compound & case & method & remark & result \\
\hline
fcc Cu(100) slab with one H adsorbate atom per surface supercell & simulation cell covering 102 Å² of surface & r2SCAN + Boltzmann transport & this method missed its lab check & diffuse scattering fraction 1 - p (0 for specular scattering) 0.192; thickness-normalized surface resistivity contribution, Δρ·t per surface, thick film 2.19 μΩ cm nm; diffuse electron scattering cross section per defect 19.0 Å²; resistivity-thickness product increment from surface defects, per unit areal density (1 nm⁻²), referenced to the clean surface 2.16 μΩ cm nm \\
TiN-capped bcc W(110), thin cap generated by melt-quench & 44×10¹⁸ atoms/m² layer, arithmetic mean of 2 samples, lateral supercell area 114 Å² & PBEsol + Boltzmann transport & the same calculation in r2SCAN missed its lab check; a learned potential made the layer; so thin a layer can crystallize, which makes the result depend on the cell & diffuse scattering fraction 1 - p (0 for specular scattering) 0.672; surface-scattering contribution to the resistivity–thickness product per surface, thick-film limit, averaged over current directions 9.02 μΩ cm nm; thickness-normalized surface resistivity contribution, Δρ·t per surface, thick film, [001] current direction 11.08 μΩ cm nm; thickness-normalized surface resistivity contribution, Δρ·t per surface, thick film, [1$\bar{1}$0] current direction 6.95 μΩ cm nm \\
hcp Ru(10-10) under a thin melt-quenched Ta layer & overlayer of 26 atoms/nm², averaged over 2 samples, substrate cut with a first interlayer spacing of 0.78 Å, surface cell area 92 Å² & r2SCAN + Boltzmann transport & this method missed its lab check; a learned potential made the layer; so thin a layer can crystallize, which makes the result depend on the cell; the samples are probably one ordered structure & diffuse scattering fraction 1 - p (0 for specular scattering) 0.470; surface-scattering contribution to the resistivity–thickness product per surface, thick-film limit, averaged over current directions 3.18 μΩ cm nm; thickness-normalized surface resistivity contribution, Δρ·t per surface, thick film, [1$\bar{2}$10] current direction 3.75 μΩ cm nm; thickness-normalized surface resistivity contribution, Δρ·t per surface, thick film, [0001] current direction 2.60 μΩ cm nm \\
D019 Al3Y(0001) with one adsorbed N atom per cell & simulation cell covering 137 Å² of surface & PBEsol + Boltzmann transport & the same calculation in r2SCAN missed its lab check on pure metals; includes a change of the whole surface's reconstruction & diffuse scattering fraction 1 - p (0 for specular scattering) 0.708; thickness-normalized surface resistivity contribution, Δρ·t per surface, thick film 43.15 μΩ cm nm; diffuse electron scattering cross section per defect 51.7 Å²; resistivity-thickness product increment from surface defects, per unit areal density (1 nm⁻²), referenced to the clean surface 31.51 μΩ cm nm \\